First-principles data

initially bare Ge(100), with buckled dimers (p(2×2)), then modified (added HF: 3.1 per nm²), recoil ejection of H from the surface, kick along the outward normal to the H atom, which has 1 H-Ge bond to the surface and lies 0.12 Å below the highest atom, 1.28 nm² cell at 0 K, one trajectory after a recoil of 3.308 eV; r2SCAN molecular dynamics; maximum attractive force on the departing H atom: 2.78 eV/Å; upward displacement of the H atom at maximum force: 0.53 Å; zenith angle of the direction of travel as the ejected H clears the surface: 28 degrees; lateral kinetic energy of the H atom as it clears the surface: 0.05 eV; substrate kinetic energy as the hydrogen atom escapes from the surface: 0.03 eV; max. displacement in the slab as the H gets clear: 0.04 Å
H-terminated 4H-SiC(0001) with one H bonded to every topmost Si, recoil ejection of H from the surface, outermost H coordinated to 1 Si of the surface, one run after a 4.075 eV kick straight out along the normal, lateral cell area 0.98 nm², 0 K; r2SCAN molecular dynamics; maximum attractive force on the departing H atom: 3.09 eV/Å; upward displacement of the H atom at maximum force: 0.53 Å; zenith angle of the direction of travel as the ejected H clears the surface: 0 degrees; lateral kinetic energy of the H atom as it clears the surface: 0.00 eV; substrate kinetic energy as the hydrogen atom escapes from the surface: 0.02 eV; max. displacement in the slab as the H gets clear: 0.05 Å